DFT results

Calculations on Al2K2SSe3 in No. 6 (in the Rb2Al2Se3S lattice) with DFT (PBEsol) yield an average nearest-neighbor distance ⟨d_NN⟩ of 2.581 Å and an average distance from the K site to its 12 nearest neighbors of 3.828 Å. Calculations on Ca8Co in Fm-3m (+1.5% uniaxial strain along [110], other dimensions held) with r2SCAN meta-GGA yield an average nearest-neighbor distance ⟨d_NN⟩ of 2.984 Å, a shortest Ca–X distance (X in the first shell) of 2.707 Å and a d_max from Ca to its first coordination shell of 3.999 Å. Calculations on Co5Mo in No. 65 (+3% biaxial (100) strain at constant perpendicular cell length) with r2SCAN meta-GGA yield an average nearest-neighbor distance ⟨d_NN⟩ of 2.495 Å, a shortest Mo–X distance (X in the first shell) of 2.532 Å and a d_max from Mo to its first coordination shell of 2.662 Å. With r2SCAN meta-GGA, we obtain for O4Rb3Rh in No. 139 (-3% strain along [100], no Poisson relaxation) an average nearest-neighbor distance ⟨d_NN⟩ of 2.227 Å, a shortest O–X distance (X in the first shell) of 1.848 Å and a d_max from O to its first coordination shell of 1.848 Å. With rVV10, we obtain for C4Te6 in P21/c (at 8 GPa) (remark: doubtful) an average nearest-neighbor distance ⟨d_NN⟩ of 1.919 Å, a shortest Te–X distance (X in the first shell) of 2.051 Å and a d_max from Te to its first coordination shell of 2.127 Å. With rev-vdW-DF2, we obtain for NbReS4 in No. 160 (in the ReVS4 lattice) an average nearest-neighbor distance ⟨d_NN⟩ of 2.420 Å and an average distance from the Nb site to its 6 nearest neighbors of 2.444 Å. With r2SCAN meta-GGA, we obtain for K6ZnCdH10 in I-42m (+2% biaxial strain in the (001) plane, other dimensions held) an average nearest-neighbor distance ⟨d_NN⟩ of 2.185 Å, a shortest H–X distance (X in the first shell) of 1.655 Å and a d_max from H to its first coordination shell of 2.853 Å. Calculations on NbSe6Te2W3 in No. 187 (+1.6% strain along [1-100], no Poisson relaxation) with r²SCAN+D3(BJ) yield an average nearest-neighbor distance ⟨d_NN⟩ of 2.600 Å, a shortest Se–X distance (X in the first shell) of 2.544 Å and a d_max from Se to its first coordination shell of 2.556 Å. With r2SCAN meta-GGA, we obtain for Hg4Se3Te in No. 160 (+2% biaxial (0001) strain at constant perpendicular cell length) an average nearest-neighbor distance ⟨d_NN⟩ of 2.725 Å, a shortest Hg–X distance (X in the first shell) of 2.690 Å and a d_max from Hg to its first coordination shell of 2.871 Å. Calculations on HfIr5Cd4 in P4/mmm with r2SCAN meta-GGA yield an average nearest-neighbor distance ⟨d_NN⟩ of 2.769 Å, a unit cell dimension a of 3.257 Å and an average distance from the Cd site to its 8 nearest neighbors of 2.804 Å. With r2SCAN meta-GGA, we obtain for AlIn5P5Sb in No. 25 (+2% strain along [100], no Poisson relaxation) an average nearest-neighbor distance ⟨d_NN⟩ of 2.558 Å, a shortest Al–X distance (X in the first shell) of 2.434 Å and a d_max from Al to its first coordination shell of 2.457 Å. Calculations on Ir6PdSn4 in No. 156 (in the PdNi6Sn4 lattice) with DFT (PBEsol) yield an average nearest-neighbor distance ⟨d_NN⟩ of 2.510 Å and an average distance from the Ir site to the atoms in its nearest-neighbour shell of 2.731 Å.